Formula; Symmetry; Case; Functional; Theoretical band-gap energy [eV]
cesium tin fluoride(010) surface; No. 62; thickness t = 9.0 Å; HSE06 hybrid DFT; 4.9
Mo₃MnGa₂C₂(112̄0) surface; No. 156; thickness t = 4.5 Å; PBEsol+DMFT; 0.0